Computed values

compound; space group; case; functional; result; lab value
CsErS2; R-3m; +1.2% biaxial strain in the (0001) plane; PET-OMat-S (machine-learned potential); lowest Γ-point phonon frequency excluding acoustic modes (imaginary reported as negative) 51.09 cm⁻¹; -
tetragonal RuCo₂NiSi₈; P4/mmm; -; PET-OMat-S (machine-learned potential); lowest Γ-point phonon frequency excluding acoustic modes (imaginary reported as negative) 147.8 cm⁻¹; -
wurtzite AlN; P6₃mc; -3.6% biaxial strain parallel to (101̄0); PBEsol; "lowest Γ-point phonon frequency excluding acoustic modes (imaginary reported as negative) 233.5 cm⁻¹; average lattice thermal conductivity at 300 K 354.5 W/(m·K); lattice thermal conductivity perpendicular to the c axis at 300 K 354.8 W/(m·K); lattice contribution to the c-axis thermal conductivity at 300 K 353.9 W/(m·K); isotopically pure lattice thermal conductivity κ_pure at 300 K, averaged over x, y and z 355.0 W/(m·K)"; unstrained AlN (P63mc): thermal conductivity = 170 W/(m K) (packaging ceramic), thermal conductivity = 285 W/(m K) (300 K), thermal conductivity = 180 W/(m K) (ceramic, sintered)
tetragonal PtCu₂Zn₃; P4/mmm; in the unit cell of PtAu₂Zn₃; HSE06; lowest Γ-point phonon frequency excluding acoustic modes (imaginary reported as negative) 47.06 cm⁻¹; -